Simulation summary

PBEsol gives an ordered substitutional alloy with Ga occupying 1/16 of the Ge sites in Ge (germanium) (space group Fd-3m) (charge-neutral Ge15Ga cell with F-43m symmetry, sheared on the (111) plane in the [11-2] direction, remaining stresses relaxed to zero) (remark: not checked against measurements; earlier instabilities weren't tested) a theoretical shear strength at the first true-stress peak of 4.74 GPa, an engineering shear strain at peak shear stress of 24.5 % and a solute-induced relative change in the ideal shear strength (ISS) of the host of 0.2 %.